Calculated properties

Formula & Symmetry & System & Method & Remark & Result \\
\hline
TaV4Mo5 intermetallic & P4/mmm & - & r2SCAN & - & unit-cell parameter a 3.093 Å; lattice parameter c 15.45 Å; ρ 9.710 g/cc; nearest-neighbor distance averaged over all atoms 2.665 Å; smallest interatomic separation 2.652 Å \\
lithium lanthanum silver phosphide LiLaAg2P2 & P-3m1 & (10-10) face, 11.1 Å thick film & r2SCAN & - & electron affinity χ 4.42 eV \\
scandium cobalt nickel germanide ScCoNiGe2 & I-4m2 & (100) face, 3.8 Å thick film & HSE06 & doubtful & magnetic moment per atom 0.40 μB/atom \\
CrCo4Ga3 intermetallic & P4/mmm & - & optB88-vdW & - & density of states within about 0.4 eV of the Fermi energy 0.721 states/eV per atom; largest local magnetic moment (spin contribution) 1.555 Bohr magnetons \\